Crystal & System & Method & Remark & Result \\
\hline
non-crystalline InGaZnO$_4$ carrying 6.9 OH per nm² of surface & surface In atom (bonded to 4 O, and to C of the adsorbate; 1.3 Å below the adsorbate-free surface's top heavy atom) beside intact adsorbed MgCp2, θ = 0.86 nm⁻² & r²SCAN ΔSCF on r²SCAN+rVV10 geometries & its lab check passed, but had no case like this; one small patch, and a learned potential made the glass; the surface is metastable, as it has a lower form; partly dissociated, with a bond stretched by over 18%; a bond of the surface opens & In 3d5/2 core-level shift with respect to the substrate line 0.37 eV; initial-state component of the In 3d5/2 binding energy shift with respect to the substrate line 0.40 eV; In 3d5/2 core-level shift from the substrate line (final-state part only) -0.03 eV \\
surface-hydroxylated bixbyite-structured In$_2$O$_3$(111) bearing 3.4 bridge-bonded OH per nm² & surface In atom (bonded to 5 O; 1.5 Å below the adsorbate-free surface's top heavy atom) beside the adsorbed product of the step O-H* + Hf(NMe2)4 → O-Hf(NMe2)3* + HNMe2, θ = 0.56 nm⁻² & PBEsol ΔSCF on r²SCAN+rVV10 geometries & its lab check passed, but had no case like this; the product may have lower forms; less sure, as electrons probably drifted into a level that the hole pulls down & In 3d5/2 core-level shift with respect to the substrate line 0.48 eV \\